DFT results

Formula & Symmetry & Theory & Result \\
\hline
Bi2CdSe2S2 & R-3m & r2SCAN+D4 & density 6.90 g/cm³; energy above competing phases 17 meV/atom \\
Li2Ni6IrH9 & P-31m & r²SCAN & density 7.89 g/cm³; energy above competing phases 94 meV/atom; cohesive energy 3.40 eV/atom; states at Fermi level 0.25 per eV per atom \\
Cu2BeSiSe4 & I-4 & r²SCAN & density 5.07 g/cm³; energy above competing phases 3 meV/atom; cohesive energy 3.81 eV/atom \\
LiLuZn2Te4 (lithium lutetium zinc telluride) & R3m & r2SCAN+rVV10 & density 5.89 g/cm³; energy above competing phases 35 meV/atom; cohesive energy 3.41 eV/atom \\
Ti2NS2 & P-3m1 & vdW-DF-cx & density 4.01 g/cm³; energy above competing phases 50 meV/atom; states at Fermi level 0.31 per eV per atom \\
La4Ag3AuTe8 & P1 & r²SCAN & density 7.19 g/cm³; energy above competing phases 16 meV/atom; cohesive energy 4.09 eV/atom \\
FeOsSi4 (iron osmium silicide) & Cmce & r²SCAN & density 7.52 g/cm³; energy above competing phases 18 meV/atom; cohesive energy 5.61 eV/atom \\
RbKTa2O6 & Fm-3m & GGA-PBEsol & density 7.52 g/cm³ \\